DFT results

Q: What does BEEF-vdW give for Mo4C3 (R3m)?
A: The electronic density of states near the Fermi level (within about 0.2 eV) is 0.546 states/eV per atom.

Q: What does WC give for SrLa2 (I4/mmm)?
A: The electronic density of states near the Fermi level (within about 0.2 eV) is 1.069 states/eV per atom, the average electron speed at the Fermi level is 3.057 10⁵ m/s, the ħω_p (directional average) is 2.965 eV, the ωp (basal plane) is 3.384 eV, the Drude plasma energy ħω_p along the c axis is 1.864 eV and the ρ × λ (directional average) is 20.04 10⁻¹⁶ Ω m².

Q: What does rVV10 give for BaRh2Sb2 (I4/mmm)?
A: The electronic density of states near the Fermi level (within about 0.2 eV) is 0.859 states/eV per atom.

Task: estimate the mBEEF result for CaAgGa2Si (Imm2) (on the lattice of CaCuGa2Si).
Answer: electronic density of states near the Fermi level (within about 0.2 eV) 0.186 states/eV per atom

Task: estimate the GFN1-xTB (tight binding) result for SnGe5Si2 (R3m).
Answer: electronic density of states near the Fermi level (within about 0.2 eV) 0.052 states/eV per atom

Q: What does revTPSS give for V2TaSn (Cmcm)?
A: The electronic density of states near the Fermi level (within about 0.2 eV) is 0.833 states/eV per atom.

Task: estimate the MS-PBEl result for AgGa2Ge5 (Fmmm).
Answer: electronic density of states near the Fermi level (within about 0.2 eV) 0.371 states/eV per atom

Q: What does WC give for CaAg2Ga3 (P6/mmm) (lattice fixed to that of CaPd2Ga3)?
A: The electronic density of states near the Fermi level (within about 0.2 eV) is 0.249 states/eV per atom.

Task: estimate the GGA-PBEsol result for YTi2 (R-3m).
Answer: electronic density of states near the Fermi level (within about 0.2 eV) 1.399 states/eV per atom, average electron speed at the Fermi level 2.415 10⁵ m/s, isotropic shear modulus μ (Hill approximation) 28.23 GPa, E_VRH 75.20 GPa, elastic stiffness coefficient c11 108.1 GPa and elastic stiffness coefficient c12 72.78 GPa

Task: estimate the optB88-vdW result for Rh2Cu3 (R-3m).
Answer: electronic density of states near the Fermi level (within about 0.2 eV) 0.882 states/eV per atom

Task: estimate the GGA-PBEsol result for TaWGeSi3 (P4mm) (-1.6% (100) biaxial strain).
Answer: electronic density of states near the Fermi level (within about 0.2 eV) 0.233 states/eV per atom, strain-induced change in total energy 8.931 meV/atom and average in-plane normal stress (+ tensile, − compressive) -6.654 GPa

Q: What does HISS give for hexagonal yttrium disilicide ([1-100] axis strained uniaxially by +2.4%)?
A: The electronic density of states near the Fermi level (within about 0.2 eV) is 0.484 states/eV per atom, the average electron speed at the Fermi level is 7.595 10⁵ m/s and the uniaxial stress (tension positive) is -3.774 GPa.

Q: What does MS-B86bl give for Hg2BrI (P42cm) (lattice fixed to that of Au2BrI)?
A: The electronic density of states near the Fermi level (within about 0.2 eV) is 0.947 states/eV per atom.

Task: estimate the SCAN result for Zr3Rh2AuAl3 (P-62m) (remark: doubtful: the average over energy may be far from the value at the Fermi level itself, and can even change the other way).
Answer: electronic density of states near the Fermi level (within about 0.2 eV) 0.392 states/eV per atom

Q: What does MS-B86bl give for Ta2W2Cu (I4/mmm)?
A: The electronic density of states near the Fermi level (within about 0.2 eV) is 0.609 states/eV per atom.

Q: What does HSE give for HfTiVN3 (P3m1)?
A: The electronic density of states near the Fermi level (within about 0.2 eV) is 0.371 states/eV per atom, the isotropic shear modulus μ (Hill approximation) is 166.6 GPa, the E_VRH is 415.4 GPa, the elastic stiffness coefficient c11 is 449.0 GPa, the elastic stiffness coefficient c12 is 121.2 GPa and the elastic stiffness coefficient c13 is 213.0 GPa.

Q: What does rev-vdW-DF2 give for Pt2S2SeTe (P3m1)?
A: The electronic density of states near the Fermi level (within about 0.2 eV) is 0.255 states/eV per atom, the isotropic shear modulus μ (Hill approximation) is 28.04 GPa, the E_VRH is 70.24 GPa, the elastic stiffness coefficient c11 is 157.7 GPa, the elastic stiffness coefficient c12 is 49.79 GPa and the elastic stiffness coefficient c13 is 31.89 GPa.

Task: estimate the r²SCAN+D3(BJ)-ATM+SOC result for Mg3Rh4Al (P4/mmm).
Answer: electronic density of states near the Fermi level (within about 0.2 eV) 0.397 states/eV per atom

Q: What does r²SCAN give for Ta5Ru (Cmmm)?
A: The electronic density of states near the Fermi level (within about 0.2 eV) is 0.769 states/eV per atom, the ħω_p (directional average) is 6.179 eV and the ρ × λ (directional average) is 7.946 10⁻¹⁶ Ω m².

Q: What does GGA-PBEsol give for rock-salt cadmium oxide?
A: The electronic density of states near the Fermi level (within about 0.2 eV) is 0.229 states/eV per atom and the average electron speed at the Fermi level is 2.354 10⁵ m/s.

Q: What does GGA-PBEsol give for SnSi2Ge3 (P3m1) (-1% (0001) biaxial strain)?
A: The electronic density of states near the Fermi level (within about 0.2 eV) is 0.112 states/eV per atom, the strain-induced change in total energy is 2.458 meV/atom and the average in-plane normal stress (+ tensile, − compressive) is -1.522 GPa.

Q: What does r²SCAN give for BaZnInSn (R3m)?
A: The electronic density of states near the Fermi level (within about 0.2 eV) is 0.434 states/eV per atom, the average electron speed at the Fermi level is 5.424 10⁵ m/s, the ħω_p (directional average) is 3.500 eV, the ωp (basal plane) is 3.682 eV, the Drude plasma energy ħω_p along the c axis is 3.103 eV and the ρ × λ (directional average) is 25.32 10⁻¹⁶ Ω m².

Task: estimate the optB86b-vdW result for Ir4Cu3 (R3) (under 5 GPa).
Answer: electronic density of states near the Fermi level (within about 0.2 eV) 0.967 states/eV per atom

Q: What does WC give for NbPt (P4/mmm)?
A: The electronic density of states near the Fermi level (within about 0.2 eV) is 0.596 states/eV per atom and the average electron speed at the Fermi level is 6.156 10⁵ m/s.